DFT results

At the HSE06+D3(BJ) level, trigonal TiSnPtTe<sub>6</sub> (P3m1) shows a computed bandgap energy of 0.00 eV.
At the HISS level, trigonal BiGa<sub>2</sub>Al<sub>3</sub>As<sub>6</sub> (P3m1) (keeping the InGa<sub>2</sub>Al<sub>3</sub>As<sub>6</sub> lattice) shows a computed bandgap energy of 0.67 eV.